Calculated properties

## Rb2Zn5Sb4 [Cmcm]
r2SCAN+rVV10 results
ratio of bulk modulus to shear modulus: 1.69
vl: 3.55 km s⁻¹
transverse sound velocity: 2.04 km s⁻¹
Debye sound velocity vD: 2.27 km s⁻¹
characteristic Debye temperature Θ: 227 K
minimum phonon thermal conductivity: 0.48 W m-1 K-1

## Y4CoNi3 [Pmm2]
r2SCAN results
remark: metallic, and in good metals electrons carry most of the heat
ratio of bulk modulus to shear modulus: 3.14
vl: 4.16 km s⁻¹
transverse sound velocity: 1.97 km s⁻¹
Debye sound velocity vD: 2.21 km s⁻¹
characteristic Debye temperature Θ: 241 K
minimum phonon thermal conductivity: 0.60 W m-1 K-1

## InHf3F15 [R-3c]
r2SCAN results
ratio of bulk modulus to shear modulus: 1.94
vl: 5.16 km s⁻¹
transverse sound velocity: 2.85 km s⁻¹
Debye sound velocity vD: 3.17 km s⁻¹
characteristic Debye temperature Θ: 410 K
minimum phonon thermal conductivity: 1.1 W m-1 K-1

## SrCaPd2Sn4 [Amm2]
r2SCAN results
remark: metallic, and in good metals electrons carry most of the heat
ratio of bulk modulus to shear modulus: 2.39
vl: 3.63 km s⁻¹
transverse sound velocity: 1.88 km s⁻¹
Debye sound velocity vD: 2.10 km s⁻¹
characteristic Debye temperature Θ: 216 K
minimum phonon thermal conductivity: 0.49 W m-1 K-1